Simulation summary

| formula | space group | functional | electron band mass [m_e] | expt. |
|---|---|---|---|---|
| SnCrPdO6 | P42nm | r2SCAN | 10.00 | - |
| ordered Cd0.5Zn0.5O | Pmn21 | r2SCAN | 0.11 | - |
| Ga2SrTe4 | I422 | r2SCAN+rVV10 | 0.22 | - |
| PbTe | Cmcm | r2SCAN+rVV10 | 0.22 | PbTe (halite, Fm-3m): electron mass = 0.21 m_e (density-of-states) |
| C4H2ClF6N3O | P-1 | r2SCAN+rVV10 | 5.00 | - |
| ZnCaBaP2 | Cmc21 | r2SCAN+rVV10 | 0.51 | - |
| BaAg2SnTe3S | P1 | r2SCAN+rVV10 | 0.37 | - |
| ScCeNaCl6 | C2/c | r2SCAN+U | 22.00 | - |